First-principles data

Formula  System  Functional  Remark  Activation energy for reaction out of the adsorbed state from the Arrhenius equation at 250 °C [eV]  Decadic logarithm of the rate coefficient in s⁻¹ for reaction out of the adsorbed state at 250 °C  log10 k<sub>r</sub> (reverse reaction, k<sub>r</sub> in s⁻¹) at 250 °C  log10 of the reaction probability at 250 °C
a-SiO<sub>2</sub> with a surface OH coverage of 4.1 per nm²  reaction O-H* + Hf(NMe2)4 → O-Hf(NMe2)3* + HNMe2 (Hf(NMe2)4 = tetrakis(dimethylamido)hafnium) at a full inhibitor layer of trimethoxy(phenyl)silane (bound by SiPh(OMe)3 + H* → SiC8H11O2* + CH4O; 2.1 per nm²), supercell area 1.45 nm², p<sub>gas</sub> = 10 Pa  transition-state theory on rev-vdW-DF2//r2SCAN+rVV10  not checked against measurements; one patch of a glass that a learned potential made; the slab has a lower form; the top may be a constrained point on the way into the layer; with estimated vibrations  0.86  0.1  3.9  -12.6